Within transition-state theory on HSE06-D3(BJ)//r2SCAN+rVV10, W(CO)6 adsorbed on a full inhibitor layer of aniline (bound by aniline + OH* → C6H6N* + H2O; 4.5 per nm²) on non-crystalline Al2O3 with 7.2 surface OH groups per square nanometer (surface cell area 1.11 nm², p = 10 Pa) (remark: not checked against measurements; one patch of a glass that a learned potential made; the slab has a lower form; with estimated vibrations) is found to have a log10 of the equilibrium fractional coverage by the intact molecule, ignoring reactions (250 °C) of -9.4.

A Zn atom (bonded to 4 O; 3.42 Å from the defect) at an O vacancy (charge +2; the missing O was bonded to 2 In and 2 Zn; nearest metals Zn at 2.1 Å, In at 2.1 Å, In at 2.5 Å, Zn at 2.7 Å and Zn at 3.3 Å) in amorphous oxide with a metal composition of In:Ga:Zn = 1:1:2 was studied in LAK on r2SCAN geometries (remark: such values missed their lab check; a learned potential made the glass), where its quadrupole coupling C_Q of ⁶⁷Zn equals 28.8 MHz.

the vapor-phase elimination of atomic H from BH3(OH2) to give BH2(OH2) was studied in r2SCAN-D4//ωB97X-D3(BJ) (remark: not checked against measurements), where its bond dissociation energy at 0 K equals 4.16 eV.

Within ωB97M-V//ωB97X-D3(BJ), the gas-phase addition of HCl to MoO2F2 to form MoO(OH)ClF2 (remark: not checked against measurements; part of the path wasn't followed, so the barrier may be higher) is found to have an activation enthalpy at 298 K (from separated reactants, singlet path) of 53.3 kJ/mol.